crystal & symmetry & case & functional & remark & average electron effective mass [m_e] & lab value \\
\hline
high quartz (silicon(IV) oxide) & - & - & PBEsol & - & 0.52 & SiO2 (amorphous): electron mass = 0.5 m_e (film, tunnelling effective mass, thermally grown thin oxide, Fowler-Nordheim tunnelling) \\
HgGa2S4 & Ama2 & - & PBE & - & 0.22 & - \\
MgHgSeTe & Pmm2 & on the lattice of MgMnSeTe & PBEsol & - & 0.08 & - \\
tetragonal Ga1 Se1 Te1 Tl1 & P4/mbm, no. 127 & - & PBE & - & 0.40 & - \\
orthorhombic O9 Te1 W2 & Cmmm, no. 65 & - & PBE & doubtful & 0.26 & - \\
Ba2PbHf3O9 & P4/mmm & - & PBE & - & 0.90 & - \\
HfZr3S8 & P1 & - & r2SCAN & - & 0.68 & - \\
Sr2HfZrO6 & P4/mmm & - & TASK & - & 0.55 & - \\
Mg2SiO4 & Fd-3m & - & PBEsol & - & 0.38 & - \\
kalsilite (KAlSiO4) & P63 & - & PBEsol & - & 0.48 & - \\
zinc-blende Si0.5Ge0.5 & - & biaxial ε∥ = +1.5%, (001) plane & PBEsol & doubtful: the gap is so narrow that the bands may be inverted & 0.28 & - \\
orthorhombic O6 Pb2 Sn1 Zr1 & Pmm2, no. 25 & - & optB88-vdW & - & 0.47 & - \\
orthorhombic bromine(III) fluoride & Cmc2_1, no. 36 & - & r2SCAN+D3(BJ) & - & 1.45 & - \\
tetragonal Mo1 O5 Zr1 & I4mm, no. 107 & - & PBEsol & doubtful & 0.42 & - \\
rhombohedral zinc metasilicate & R32, no. 155 & uniaxial strain ∥ [11-20]: +1.5% & PBEsol & - & 0.32 & - \\
monoclinic Al1 Ga1 O3 & P2_1, no. 4 & uniaxial ε_[100] = +1.5%, ε⊥ = 0 & GLLB-SC & - & 0.47 & - \\
SnGeSiSe6 & P2 & -0.8% biaxial strain in the (100) plane & PBEsol & - & 0.08 & - \\
tetragonal O2 Pb1 Zn1 & P4mm, no. 99 & - & r2SCAN+rVV10 & - & 0.71 & - \\
BaPbZr2O6 & Pmm2 & +1.6% uniaxial strain along [001], other dimensions held & PBE & - & 0.69 & - \\
trigonal Au3 Cs1 O2 & P-3m1, no. 164 & - & PBEsol & - & 0.78 & - \\
Ag2LiScCl6 & Fm-3m & - & AM05 & - & 0.35 & - \\
orthorhombic zinc germanium dinitride & - & biaxial ε∥ = +2%, (001) plane & PBE+D3 & - & 0.16 & - \\
orthorhombic Ca3 O7 Sn2 & Cmcm, no. 63 & - & r2SCAN & - & 0.43 & - \\
rhombohedral Ag1 F4 Sc1 & R-3m, no. 166 & in the unit cell of NaScF4 & rSCAN & - & 0.59 & - \\
rhombohedral In2 N5 Sc2 Y1 & R-3m, no. 166 & - & PBEsol & - & 0.58 & - \\
rhombohedral Ge5 Si9 & R3m, no. 160 & - & PBE & - & 0.27 & - \\
rhombohedral Sb1 Sc1 Se2 Te1 & R3m, no. 160 & uniaxial strain ∥ [1-100]: +1.5% & PBE+D3(BJ) & doubtful & 0.57 & - \\
tetragonal N8 Si5 Zr1 & I-4, no. 82 & in the unit cell of GeSi5N8 & PBEsol & - & 1.04 & - \\
tetragonal cesium lead iodide dibromide & P4/mmm, no. 123 & - & PBE & - & 0.19 & - \\
orthorhombic ditantalum pentoxide & Pmm2, no. 25 & uniaxial strain ∥ [100]: -0.5% & PBEsol & - & 0.55 & - \\
monoclinic ordered Hf0.25Zr0.25Ti0.5O2 & C2/m, no. 12 & biaxial ε∥ = -1%, (100) plane & r2SCAN & - & 0.94 & - \\
tetragonal O6 Pb1 Sn1 Ti2 & P4/mmm, no. 123 & at 3 GPa & PBE & doubtful & 0.67 & - \\